DFT results

Q: What does DFT-r2SCAN give for gallium replacing zinc (Ga$_{\mathrm{Zn}}$) in Cd$_{3}$ZnS$_{2}$Se$_{2}$ (P3m1) (1 in 4)?
A: The energy of substitution is 1.1 eV.

Q: What does DFT-PBEsol give for tellurium replacing bromine (Te$_{\mathrm{Br}}$) in matlockite-type PbFBr (1 in 8)?
A: The energy of substitution is 2.8 eV.

Q: What does DFT-PBEsol give for silicon replacing gallium (Si$_{\mathrm{Ga}}$) in InGaO$_{3}$ (R3c) (1 in 8)?
A: The energy of substitution is -1.1 eV.

Q: What does DFT-PBE give for Si substituting for P (site 4 of 5) in In6P5As (P1) (1 in 10) (remark: doubtful)?
A: The energy of substitution is 1.5 eV.

Q: What does MACE-MPA-0 (machine-learned potential) give for barium replacing lead (Ba$_{\mathrm{Pb}}$) in PbF$_{2}$ (Fm$\bar{3}$m) (1 in 8)?
A: The energy of substitution is -4.4 eV.

Q: What does PET-MAD-S 1.6 (machine-learned potential) give for Al substituting for Cd in wurtzite CdS (P63mc) (1 in 18)?
A: The energy of substitution is -0.9 eV.

Task: estimate the SevenNet-0 (machine-learned potential) result for cadmium replacing aluminum (Cd$_{\mathrm{Al}}$) (site 3 of 3) in CoAg$_{2}$Al$_{3}$ (P3m1) (1 in 12).
Answer: energy of substitution 1.2 eV

Q: What does DFT-PBE give for indium replacing gallium (In$_{\mathrm{Ga}}$) (6-fold site) in inverse spinel MgGa$_{2}$O$_{4}$ (Imma) (1 in 8) (remark: doubtful: it includes the strain energy of another functional's geometry)?
A: The energy of substitution is 1.3 eV.

Q: What does MACE-MPA-0 (machine-learned potential) give for B substituting for N in Zr4C3N (R-3m) (1 in 4)?
A: The energy of substitution is 2.9 eV.

Task: estimate the MACE-MPA-0 (machine-learned potential) result for arsenic replacing tellurium (As$_{\mathrm{Te}}$) (site 4 of 4) in Mo$_{4}$SSe$_{3}$Te$_{4}$ (P3m1) (1 in 12) (remark: doubtful: it includes the strain energy of another functional's geometry).
Answer: energy of substitution 0.5 eV

Q: What does PBE+D3(BJ) give for magnesium replacing indium (Mg$_{\mathrm{In}}$) in CuAu-type InGaAs$_{2}$ (1 in 8) (remark: doubtful: it includes the strain energy of another functional's geometry)?
A: The energy of substitution is 0.0 eV.

Q: What does PET-OMAD-S (machine-learned potential) give for gold replacing silver (Au$_{\mathrm{Ag}}$) (next to 12 Ag) in Ag$_{3}$Cu$_{2}$In (P$\bar{6}$m2) (1 in 12)?
A: The energy of substitution is -0.2 eV.

Task: estimate the PET-OMAD-S (machine-learned potential) result for arsenic replacing selenium (As$_{\mathrm{Se}}$) in KNbSe$_{2}$ (P6$_{3}$/mmc) (under -2% of biaxial strain in the (0001) plane, 1 in 16).
Answer: energy of substitution 1.2 eV

Task: estimate the DFT-PBE result for arsenic replacing sulfur (As$_{\mathrm{S}}$) in GeSiS$_{4}$ (I$\bar{4}$) (1 in 20) (remark: doubtful: it includes the strain energy of another functional's geometry).
Answer: energy of substitution 1.7 eV

Task: estimate the PET-OMat-S+D3(BJ) (machine-learned potential) result for zinc replacing gallium (Zn$_{\mathrm{Ga}}$) in InGaS$_{2}$ (R3m) (1 in 7).
Answer: energy of substitution 0.4 eV

Q: What does DFT (LDA) give for Pb substituting for In (site 2 of 3) in In3GaAlSb5 (R3m) (1 in 12) (remark: doubtful: it includes the strain energy of another functional's geometry)?
A: The energy of substitution is 0.9 eV.

Q: What does PW91 give for tin replacing germanium (Sn$_{\mathrm{Ge}}$) in Ge$_{3}$N$_{4}$ (I$\bar{4}$3d) (1 in 12) (remark: doubtful: it includes the strain energy of another functional's geometry)?
A: The energy of substitution is 1.0 eV.

Task: estimate the DFT-PBEsol result for sulfur replacing phosphorus (S$_{\mathrm{P}}$) in CdSnPSb (R3m) (1 in 7) (remark: doubtful).
Answer: energy of substitution -0.9 eV

Q: What does PET-OMat-S+D3(BJ) (machine-learned potential) give for thallium replacing cesium (Tl$_{\mathrm{Cs}}$) in CsKF$_{2}$ (P4/mmm) (1 in 8)?
A: The energy of substitution is 1.8 eV.

Q: What does DFT-PBE give for phosphorus replacing germanium (P$_{\mathrm{Ge}}$) (site 4 of 4) in SiGe$_{7}$ (Cmm2) (under -1% of biaxial strain in the (110) plane, 1 in 28) (remark: doubtful: it includes the strain energy of another functional's geometry)?
A: The energy of substitution is 0.4 eV.

Task: estimate the BLYP result for gallium replacing germanium (Ga$_{\mathrm{Ge}}$) (site 3 of 5) in Ge$_{5}$Si$_{11}$ (Pm) (1 in 10) (remark: doubtful: it includes the strain energy of another functional's geometry).
Answer: energy of substitution 0.2 eV

Q: What does RPBE give for selenium replacing arsenic (Se$_{\mathrm{As}}$) (site 1 of 2) in Al$_{3}$P$_{2}$As (P1) (1 in 4) (remark: doubtful: it includes the strain energy of another functional's geometry)?
A: The energy of substitution is 0.4 eV.

Task: estimate the DFT-PBE result for silicon replacing aluminum (Si$_{\mathrm{Al}}$) in AlTaO$_{4}$ (I4$_{1}$md) (1 in 6).
Answer: energy of substitution 2.6 eV

Q: What does MACE-MPA-0 (machine-learned potential) give for antimony replacing molybdenum (Sb$_{\mathrm{Mo}}$) in NbMoS$_{4}$ (P$\bar{6}$m2) (1 in 4) (remark: doubtful: it includes the strain energy of another functional's geometry)?
A: The energy of substitution is 4.5 eV.

Q: What does PET-MAD-S 1.6 (machine-learned potential) give for tin replacing antimony (Sn$_{\mathrm{Sb}}$) in famatinite Cu$_{3}$SbS$_{4}$ (I$\bar{4}$2m) (1 in 4)?
A: The energy of substitution is -1.1 eV.

Q: What does DFT-r2SCAN give for platinum replacing iridium (Pt$_{\mathrm{Ir}}$) in PdCoIr$_{2}$Si$_{8}$ (Cmmm) (1 in 4)?
A: The energy of substitution is 0.1 eV.

Task: estimate the DFT-r2SCAN result for titanium replacing niobium (Ti$_{\mathrm{Nb}}$) in HfTaNbC$_{3}$ (I4mm) (1 in 5).
Answer: energy of substitution -0.8 eV

Task: estimate the DFT-PBEsol result for Bi substituting for Mg (site 3 of 3) in Mg2ZnO3 (P-3m1) (1 in 16).
Answer: energy of substitution 7.6 eV

Task: estimate the DFT-PBEsol result for silicon replacing germanium (Si$_{\mathrm{Ge}}$) (site 1 of 2) in SnGe$_{3}$Se$_{8}$ (P$\bar{4}$) (1 in 6).
Answer: energy of substitution -0.6 eV

Task: estimate the DFT-PBE result for vanadium replacing titanium (site 2 of 2) in HfZrTi$_{2}$N$_{4}$ (I$\bar{4}$m2) (1 in 8).
Answer: energy of substitution 1.6 eV

Task: estimate the DFT-PBEsol result for Cd substituting for Bi (site 2 of 2) in MgBi2TiS6 (R3) (1 in 6).
Answer: energy of substitution 0.5 eV

Task: estimate the DFT-PBE result for phosphorus replacing sulfur (P$_{\mathrm{S}}$) in wurtzite ZnS (1 in 18).
Answer: energy of substitution 2.4 eV